* Sn_In-H complex near the a-HfO2/a-In3GaZn2O8 interface, at a depth of 1.5 Å in amorphous In3GaZn2O8 from interface 1: HSE06 (remark: one site in one model; not checked against measurements) binding energy (positive if bound) relative to interstitial H 6.3 Å into the amorphous In3GaZn2O8 (Fermi level at the VBM of amorphous In3GaZn2O8) 0.02 eV, binding energy (positive if bound) relative to interstitial H 6.3 Å into the amorphous In3GaZn2O8 (Fermi level at mid-gap of amorphous In3GaZn2O8) 0.02 eV, binding energy (positive if bound) relative to interstitial H 6.3 Å into the amorphous In3GaZn2O8 (Fermi level at the CBM of amorphous In3GaZn2O8) 0.02 eV